Simulation summary

Task: estimate the r2SCAN ΔSCF on r2SCAN+rVV10 geometries result for a C atom (in C4H8O; bonded to 2 H and 2 C; C-C 1.51 to 1.52 Å) of reacted butanal (inserted into a surface Si-O bond) on OH-terminated amorphous SiO$_{2}$ (4.1 OH nm⁻²) (adsorbed at a surface density of 0.69 × 10¹⁴ per cm²) (remark: its lab check passed, but had no case like this; one small patch, and a learned potential made the glass; the surface is metastable, as it has a lower form; other products may be lower).
Answer: C 1s core-level binding energy (CLBE, from the surface's pre-adsorption vacuum level, aligned to one measured peak) 290.48 eV